When a Cl interstitial in tetragonal Cu₈Si (I4/mmm) is calculated with DFT (r2SCAN), the ΔV_rel(Cl_i) is 28.5 Å3 and the net cell magnetic moment change ΔM for one added Cl atom is 0.00 Bohr magnetons. We ran DFT (r2SCAN) on a Cl interstitial in orthorhombic trinickel boride (Ni₃B) (Pnma) (remark: with one B atom pushed out of its site) and found that its ΔV_rel(Cl_i) is 17.5 Å3. When interstitial Cl in TaW7 (Im-3m) is calculated with DFT (r2SCAN), the ΔV_rel(Cl_i) is 21.0 Å3 and the net cell magnetic moment change ΔM for one added Cl atom is 0.00 Bohr magnetons. When interstitial Cl in B20 CoSi (P213) is calculated with DFT (r2SCAN), the ΔV_rel(Cl_i) is 25.8 Å3 and the net cell magnetic moment change ΔM for one added Cl atom is 0.68 Bohr magnetons. When interstitial Cl in Zr3Cu4Ge6 (I4/mmm) is calculated with DFT (r2SCAN), the ΔV_rel(Cl_i) is 26.5 Å3 and the net cell magnetic moment change ΔM for one added Cl atom is 0.00 Bohr magnetons. When a Cl interstitial in tetragonal AgCu₂SbTe₄ (I-42m) is calculated with r²SCAN+rVV10, the ΔV_rel(Cl_i) is 11.2 Å3 and the net cell magnetic moment change ΔM for one added Cl atom is 0.00 Bohr magnetons. We ran DFT (r2SCAN) on a Cl interstitial in hexagonal Ni₇B₃ (P6₃mc) and found that its ΔV_rel(Cl_i) is 21.0 Å3 and its net cell magnetic moment change ΔM for one added Cl atom is 0.00 Bohr magnetons. We ran DFT (r2SCAN) on interstitial Cl in ZrMoN (P4/nmm) (remark: with one N atom pushed out of its site) and found that its ΔV_rel(Cl_i) is 16.2 Å3. We ran DFT (r2SCAN) on a Cl interstitial in monoclinic Zr₈N₇ (C2/m) (remark: with one N atom pushed out of its site) and found that its ΔV_rel(Cl_i) is 12.3 Å3. We ran DFT (r2SCAN) on a Cl interstitial in cubic CuGa₅O₈ (F-43m) (remark: with one O atom pushed out of its site) and found that its ΔV_rel(Cl_i) is 21.0 Å3. When interstitial Cl in NiZnSb (F-43m) is calculated with DFT (r2SCAN), the ΔV_rel(Cl_i) is 27.2 Å3 and the net cell magnetic moment change ΔM for one added Cl atom is 0.00 Bohr magnetons. We ran DFT (r2SCAN) on a Cl interstitial in hexagonal niobium disilicide and found that its ΔV_rel(Cl_i) is 23.5 Å3 and its net cell magnetic moment change ΔM for one added Cl atom is 0.00 Bohr magnetons. We ran DFT (r2SCAN) on a Cl interstitial in rhombohedral Zr₅Ga₂C₃ (R-3m) (remark: with one Ga atom pushed out of its site) and found that its ΔV_rel(Cl_i) is 5.8 Å3.